Simulation summary

Formula; Space group; System; observed; Method; Remark; Result
B2 ScAl; Pm-3m; +1.5% biaxial strain in the (111) plane; -; PET-OMAD-S (machine-learned potential); without LO-TO splitting; top optical phonon 292 cm⁻¹
cubic Ba2BiTaO6; Fm-3m; -; -; SevenNet-l3i5 (machine-learned potential); -; energy relative to the C2/m structure 15.67 meV/atom
rock-salt InN; Fm-3m; -; InN (phase not stated): band gap = 0.7 eV (typical value); HSEsol; -; computed band gap 0.9 eV
LiPbI3; Pm-3m; -; -; DFT-LDA; -; "hole mass (harmonic mean over directions) 0.088 m_e; shear modulus (Hill average) 6.67 GPa; Young's modulus (Hill average) 18.02 GPa; elastic constant C11 51.37 GPa; elastic constant C12 4.58 GPa"